compound	space group	method	remark	formation energy [eV/atom]
ordered Sn0.2Ge0.8	Imm2, #44	MACE-MPA-0 (machine-learned potential)	-	0.03
VZr2NbO8	I-4, #82	LAK	doubtful: it includes the strain energy of another functional's geometry	-3.35